Computed values

An O atom (bonded to 2 Ga and 1 Zn; 3.09 Å from the defect) at an O vacancy (charge 0; the missing O was bonded to 2 Ga and 1 Zn; nearest metals Ga at 1.5 Å, Ga at 1.6 Å, Zn at 1.9 Å, Ga at 3.5 Å and Zn at 3.5 Å) in amorphous oxide with a metal composition of In:Ga:Zn = 1:3:2 was studied in HSE06 on r2SCAN geometries (remark: such values missed their lab check; a learned potential made the glass), where its C_Q(¹⁷O) equals 4.84 MHz. Within r²SCAN, an O atom (bonded to 4 In; 3.40 Å from the defect) at interstitial H (charge -1; as a hydroxyl; nearest metals Ga at 2.5 Å, In at 2.6 Å, In at 2.7 Å, Zn at 2.8 Å and In at 2.8 Å) in amorphous oxide with a metal composition of In:Ga:Zn = 3:1:1 (remark: such values missed their lab check; a learned potential made the glass; it may ionize in a larger cell; metals trap two of the electrons, and in HSE06 such forms are almost never as stable as charge +1) is found to have a C_Q(¹⁷O) of -2.40 MHz and an EFG asymmetry parameter η of 0.09. Within HSE06 on r2SCAN geometries, an O atom (bonded to 4 In; 2.66 Å from the defect) at interstitial H (charge -1; as H on metal; nearest metals In at 1.9 Å, In at 1.9 Å, In at 2.4 Å, In at 3.1 Å and In at 3.2 Å) in amorphous In-Ga-O with In:Ga = 3:1 (remark: such values missed their lab check; a learned potential made the glass; usually not the lowest form at this charge; the sign means little, as η is near 1) is found to have a C_Q(¹⁷O) of -1.82 MHz. An O atom (neighbours Zn at 1.88 Å (which has 4 O), Zn at 1.89 Å (3 O), Zn at 1.91 Å (4 O); 3.21 Å from the defect) at an O vacancy (charge 0; the missing O was bonded to 1 Ga and 3 Zn; nearest metals Zn at 1.6 Å, Zn at 1.7 Å, Ga at 1.8 Å, Zn at 2.3 Å and Zn at 3.5 Å) in amorphous Ga-Zn-O with Ga:Zn = 1:2 was studied in r²SCAN (remark: such values missed their lab check; a learned potential made the glass), where its C_Q(¹⁷O) equals 4.62 MHz and its EFG asymmetry parameter η equals 0.34. An O atom (bonded to 3 In; to 4 In without the defect; 1.81 Å from the defect) at an O vacancy (charge +2; the missing O was bonded to 2 In and 1 Ga; nearest metals In at 1.4 Å, In at 2.5 Å, Zn at 2.9 Å, Ga at 3.0 Å and Zn at 3.3 Å) in amorphous oxide with a metal composition of In:Ga:Zn = 5:1:3 was studied in LAK on r2SCAN geometries (remark: such values missed their lab check; a learned potential made the glass; includes a lasting rearrangement of the glass), where its C_Q(¹⁷O) equals 5.05 MHz. Within LAK on r2SCAN geometries, an O atom (neighbours Zn at 1.91 Å (which has 3 O), Zn at 1.97 Å (4 O), Zn at 2.02 Å (4 O), Zn at 2.03 Å (4 O); 2.91 Å from the defect) at an O vacancy holding one H (charge +1; as H on metal; the missing O was bonded to 1 In and 3 Zn; nearest metals Zn at 1.8 Å, Zn at 2.0 Å, In at 2.4 Å, Zn at 2.5 Å and Zn at 3.0 Å) in amorphous In-Zn-O with In:Zn = 1:3 (remark: such values missed their lab check; a learned potential made the glass) is found to have a C_Q(¹⁷O) of -1.91 MHz and an EFG asymmetry parameter η of 0.86. Within r²SCAN, an O atom (bonded to 4 Zn; 3.71 Å from the defect) at an O vacancy with one H 4.6 Å away (charge -1; as H on metal; the missing O was bonded to 3 In and 1 Zn; the metals nearest to the vacant site are In at 1.7 Å, In at 2.3 Å, In at 2.5 Å, In at 2.5 Å and Zn at 3.5 Å) in amorphous In-Zn-O with In:Zn = 1:1 (remark: such values missed their lab check; a learned potential made the glass; it may ionize in a larger cell; metals trap two of the electrons, and in HSE06 such forms are almost never as stable as charge +1; the sign means little, as η is near 1) is found to have a C_Q(¹⁷O) of 2.25 MHz and an EFG asymmetry parameter η of 0.96. An O atom (bonded to 2 In and 2 Zn at 1.88 to 2.35 Å) in amorphous oxide with a metal composition of In:Ga:Zn = 2:1:3 (quenched structure 4, no defects) was studied in HSE06 on r2SCAN geometries (remark: such values missed their lab check; a learned potential made the glass), where its C_Q(¹⁷O) equals 2.46 MHz.